- the gas-phase dissociation Y(MeCp)⁻ → Y + MeCp⁻: ωB97M-V//ωB97X-D3(BJ) (remark: not checked against measurements; an atom's spin-orbit lowering may be too small) fragmentation energy at 0 K 2.67 eV
- gas-phase dissociation AlH2(OSiMe3)⁺ → AlH(OSiMe3)⁺ (rearranged) + H: ωB97M-V//ωB97X-D3(BJ) (remark: not checked against measurements) fragmentation energy at 0 K 0.83 eV
- GeH3(SH)⁺ → GeH3⁺ + SH (gas phase): ωB97M-V//ωB97X-D3(BJ) (remark: not checked against measurements) fragmentation energy at 0 K 1.76 eV
- I⁻ + CH dissociation channel of isolated CHI⁻: ωB97M-V//ωB97X-D3(BJ) (remark: not checked against measurements) fragmentation energy at 0 K 1.38 eV
- the gas-phase dissociation HBr⁻ (in loosely held pieces) → Br + H⁻: ωB97M-V//ωB97X-D3(BJ) (remark: not checked against measurements; the ion is at best metastable) fragmentation energy at 0 K 2.64 eV
- gas-phase dissociation GeCl2(PH3)⁻ (in loosely held pieces) → GeCl(PH3)⁻ (as loosely held pieces) + Cl: ωB97M-V//ωB97X-D3(BJ) (remark: not checked against measurements; a ground state's spin is unsure) fragmentation energy at 0 K 4.26 eV
- dissociation of gas-phase MoO2Br2⁺ into MoO2Br⁺ and Br: ωB97M-V//ωB97X-D3(BJ) (remark: not checked against measurements) fragmentation energy at 0 K 1.73 eV
- the gas-phase dissociation FeBr2(CO)2⁺ → FeBr2(CO) + CO⁺: ωB97M-V//ωB97X-D3(BJ) (remark: not checked against measurements; a ground state's spin is unsure) fragmentation energy at 0 K 5.73 eV
- the gas-phase dissociation GeH(NH2)3⁺ → GeH(NH2)2 + NH2⁺: ωB97M-V//ωB97X-D3(BJ) (remark: not checked against measurements) fragmentation energy at 0 K 6.19 eV
- gas-phase dissociation i-C3F7I⁻ → CF3CICF3 + F⁻, parent molecule: heptafluoro-2-iodopropane: ωB97M-V//ωB97X-D3(BJ) (remark: not checked against measurements) fragmentation energy at 0 K 2.90 eV
- gas-phase dissociation Nb(NMe2)2⁻ → Nb(NMe2)⁻ + NMe2: ωB97M-V//ωB97X-D3(BJ) (remark: not checked against measurements) fragmentation energy at 0 K 3.30 eV
- Ge(GeH3)Cl3⁺ → Cl⁺ + Ge(GeH3)Cl2 in the gas phase: ωB97M-V//ωB97X-D3(BJ) (remark: not checked against measurements) fragmentation energy at 0 K 7.02 eV